optB88-vdW gives LuO3 (space group Cmcm) (+2% biaxial strain in the (001) plane, other dimensions held) a calculated band gap of 0.00 eV.

PBEsol gives InAl2NAs2 (space group Cm) (using the InAl2NSb2 cell parameters) a calculated band gap of 0.00 eV.

PBEsol gives Ag2CdPbS4 (space group I-42m) a calculated band gap of 0.00 eV.

HSE12 gives Zr2AlC (space group R3m) (using the Ti2AlC cell parameters) a calculated band gap of 0.00 eV.

HSE06 gives palladium (Pd) (uniaxially strained by +2.4% along [110]) a calculated band gap of 0.00 eV. As measured, unstrained Pd (Fm-3m) has a band gap of 0 eV (a metal, no gap).

rVV10 predicts that ordered MgCl1.5Br0.5 (space group Pmm2) has a calculated band gap of 3.67 eV.

PBEsol gives TiTa2W (space group Immm) a calculated band gap of 0.00 eV.

HSE06 predicts that BiInO2S (space group P4mm) has a calculated band gap of 2.67 eV.